HSE06 gives N on S's site in Sr3B2S6 (C2/c) (site 8f at 0.07 0.2 0.93) a donor level (+/0) above Ev of 1.05 eV, a donor ionization energy (+/0) of 2.25 eV, an acceptor ionization energy (0/-) of 1.28 eV and an acceptor level (0/-) below Ec of 2.02 eV.

HSE06 gives F on S's site in Zn4SeS3 (P-43m) a transition level (+/-) above Ev of 2.34 eV and a transition level (+/-) below Ec of 0.72 eV.

HSE06 predicts that O vacancy in Sr4Bi2O (I4/mmm) (remark: further charges may be stable; By its imaginary polar vibration the perfect crystal would distort at 0 K, and these numbers are for the undistorted form) has a donor level (+/0) above Ev of 1.10 eV and a donor ionization energy (+/0) of 0.32 eV.

r2SCAN with HSE06 band edges predicts that Cd on Mg's site in Mg2CdS3 (Fdd2) (site 8a at 0 0 0.5) has a donor level (+/0) above Ev of 0.05 eV and a donor ionization energy (+/0) of 3.53 eV.